DFT results

Task: estimate the TASK result for a (V_O + 2H) defect near the interface of SiO2 with the GaN(1-100) substrate (0.7 Å into the a-SiO2 from interface 1) (remark: one site in one model; includes a wider rearrangement of the stack; the same calculation in HSE06 missed its lab check).
Answer: transition level above valence band of GaN (+2/0) 2.42 eV

Q: What does TASK give for Si on Ga's site with added H near the interface of Si3N4 on the polar faces of GaN (3.3 Å into the GaN from interface 1, the Ga face, (0001), of GaN against Si3N4) (remark: one site in one model; the passivant doesn't stay bonded at the defect; its depth differs with its charge; the same calculation in HSE06 missed its lab check)?
A: The transition level above valence band of GaN (+2/+1) is 2.12 eV and the transition level above valence band of GaN (+1/0) is 2.26 eV.

Q: What does HSE give for N vacancy close to the GaN(0001)/Al2O3 interface (6.2 Å deep in GaN, interface 2, N-face (000-1) GaN/Al2O3) (remark: one site in one model; a metastable level; this method missed its lab check)?
A: The transition level above valence band of GaN (+3/+2) is 0.43 eV and the transition level above valence band of GaN (+2/+1) is 0.35 eV.